First-principles data

Q: What does PBEsol give for ScGa2AlN4 (Pm) (remark: doubtful: it includes the strain energy of another functional's geometry)?
A: The heat of formation is -1.23 eV per atom.

Task: estimate the r2SCAN+rVV10 result for InB4N5 (R3m).
Answer: calculated band gap 0.00 eV

Task: estimate the PET-OMAD-S (machine-learned potential) result for InGaAsSb (Pmm2).
Answer: heat of formation -0.14 eV per atom

Q: What does PBEsol give for MnPO2S2 (Pm) (at 8 GPa)?
A: The N(E) within ~0.2 eV of EF is 0.258 states/eV per atom, the spin polarization near EF is -48.45 % and the maximum local spin moment is 1.916 μ_B.